Computed values

SevenNet-l3i5 (machine-learned potential) run on B2HgO6Sn (R-3, rhombohedral) finished: volume per atom = 11.6 Å³ per atom